ZrNb4TaGe4 (P4/m, #83)
functional: LAK
remark: doubtful: it includes the strain energy of another functional's geometry
heat of formation: -0.50 eV atom⁻¹

Ruddlesden-Popper dibarium stannate
functional: SevenNet-l3i5 (machine-learned potential)
heat of formation: -2.34 eV atom⁻¹

CaCu2Au2Al8 (C2/m, #12)
functional: DFT-r2SCAN
heat of formation: -0.33 eV atom⁻¹

Sr5N2S2 (C2/m, #12)
functional: DFT-PBEsol
heat of formation: -1.27 eV atom⁻¹

YTi2Ru3 (P4/mmm, #123)
functional: DFT-PBEsol
heat of formation: -0.54 eV atom⁻¹

BaMgAsF (P4/nmm, #129)
functional: DFT-r2SCAN
heat of formation: -2.32 eV atom⁻¹

MgCdS2 (Cm)
functional: revTPSS
remark: doubtful: it includes the strain energy of another functional's geometry
heat of formation: -1.02 eV atom⁻¹

InAl2N3 (Cc)
functional: DFT-HSE06
heat of formation: -0.93 eV atom⁻¹

AlIn5Sb6 (P31m)
functional: DFT-HSE06
heat of formation: -0.23 eV atom⁻¹

YB2C2 (I4/mcm, #140)
functional: OFR2
remark: doubtful: it includes the strain energy of another functional's geometry
heat of formation: -0.52 eV atom⁻¹

Ba3Pb5 (Cmcm, #63)
functional: PET-OMat-S (machine-learned potential)
heat of formation: -0.52 eV atom⁻¹

ZrW2MoS8 (Pmm2, #25)
functional: DFT (LDA)
remark: doubtful: it includes the strain energy of another functional's geometry
heat of formation: -1.08 eV atom⁻¹

Y3SnTe2 (Immm)
functional: PET-OMat-S (machine-learned potential)
heat of formation: -1.21 eV atom⁻¹

Cu10AlZn3Ga2 (Amm2, #38)
functional: PET-OMAD-S (machine-learned potential)
heat of formation: -0.13 eV atom⁻¹

Ag4Al3GaTe8 (Cm)
functional: DFT-r2SCAN
heat of formation: -0.34 eV atom⁻¹

Ru3Co2Ni2 (R-3m, #166)
functional: MACE-MPA-0 (machine-learned potential)
heat of formation: 0.17 eV atom⁻¹

SbVO4 (P21/c, #14)
functional: DFT-r2SCAN
remark: not the ground state
heat of formation: -2.07 eV atom⁻¹

RbNaSe (P4/nmm, #129)
functional: DFT-PBEsol
heat of formation: -1.08 eV atom⁻¹

La6CN2 (P-1)
functional: DFT (LDA)
remark: doubtful: it includes the strain energy of another functional's geometry
heat of formation: -0.73 eV atom⁻¹

Cs2Fe2IBr5 (Cm, #8)
functional: SCAN+rVV10
remark: doubtful: it includes the strain energy of another functional's geometry
heat of formation: -1.37 eV atom⁻¹

SrCaSe3S (Aem2)
functional: DFT-PBEsol
heat of formation: -1.35 eV atom⁻¹

SrMg2P2O8 (P-3, #147)
functional: DFT-HSE06
heat of formation: -2.84 eV atom⁻¹

Bi3AsSe3 (P21/m, #11)
functional: r²SCAN+D4
remark: doubtful: it includes the strain energy of another functional's geometry
heat of formation: -0.27 eV atom⁻¹

Nb3Se4 (P63/m)
functional: DFT-PBEsol
heat of formation: -0.94 eV atom⁻¹

BaBiBO4 (C2/m)
functional: r²SCAN+D3(BJ)-ATM
heat of formation: -2.41 eV atom⁻¹

Ti3ZnAl2 (P4/mmm, #123)
functional: DFT-r2SCAN
heat of formation: -0.38 eV atom⁻¹

NdAgSn (P63mc, #186)
functional: DFT-r2SCAN
heat of formation: -0.62 eV atom⁻¹

Mn3Ni (P63/mmc)
functional: mBEEF
remark: doubtful: it includes the strain energy of another functional's geometry
heat of formation: 0.31 eV atom⁻¹

Sn3SiO8 (P3, #143)
functional: DFT-r2SCAN
heat of formation: -1.80 eV atom⁻¹

VTaO4 (P21/c, #14)
functional: DFT-PBEsol
heat of formation: -2.65 eV atom⁻¹

V3Te2Se4 (Cm, #8)
functional: DFT (LDA)
remark: doubtful: it includes the strain energy of another functional's geometry
heat of formation: -0.59 eV atom⁻¹

CuZn2P2O8 (P-1, #2)
functional: DFT-PBEsol
heat of formation: -1.83 eV atom⁻¹